Computed values

In₂MgGeO₆ (P6̄m2), at 2 GPa by DFT-LDA -> lattice constant a 3.395 Å, lattice constant c 11.40 Å, density 6.166 g/cm³, mean distance to the nearest neighbour 1.933 Å, shortest distance from O to its first shell of neighbours 1.762 Å, longest distance from O to its first shell of neighbours 2.060 Å
galena (lead sulfide) by DFT (r2SCAN) -> lattice constant a 5.975 Å, density 7.452 g/cm³, mean distance to the nearest neighbour 2.987 Å [lab value: a = 5.936 Å (halite, 298 K), density 7.61 g/cm³ (cubic)]
W2MoReSe8 (P3m1), at 4 GPa by PBE+D3(BJ) -> lattice constant a 3.224 Å, lattice constant c 24.58 Å, density 9.615 g/cm³, mean distance to the nearest neighbour 2.515 Å, shortest distance from Se to its first shell of neighbours 2.509 Å, longest distance from Se to its first shell of neighbours 2.519 Å
cubic dicalcium silicide by DFT (r2SCAN) -> lattice constant a 7.167 Å, density 1.953 g/cm³, mean distance to the nearest neighbour 3.104 Å [lab value: Ca2Si (PbCl2 type, Pnma): density 2.17 g/cm³]